DFT results

α-Al2O3, Hf–Zn defect pair (Hf_Al–Zn_Al), most favourable atomic arrangement for each defect charge by DFT-r2SCAN (remark: not checked against measurements) => lowest principal elastic dipole moment at charge 0 (positive sign: defect expands the lattice) 20.7 eV, intermediate principal elastic dipole component, charge 0 (sign convention: positive = expansive) 26.7 eV, largest principal value of the elastic dipole tensor in charge state 0 (positive for lattice expansion) 26.7 eV
4H-SiC (P63mc), Cl on C's site next to Ti on Si's site, in its lowest form at each charge by DFT-HSE06 (remark: not checked against measurements) => minimum principal component of the elastic dipole tensor, charge state +3, Fermi level at the valence band maximum (positive for expansion) 1.1 eV, middle principal elastic dipole moment at charge +3, Fermi level at VBM (sign convention: positive expands the crystal) 30.5 eV, highest elastic dipole principal value for the defect with charge +3, Fermi level at the top of the valence band (expansion positive) 30.5 eV